First-principles data

| formula | space group | method | remark | bulk modulus [GPa] |
|---|---|---|---|---|
| tetragonal InAl3Mn4 | I4/mmm, #139 | MACE-MPA-0 (machine-learned potential) | doubtful: it relaxed to a cell whose proportions differ from the given one's by over 8% | 130 |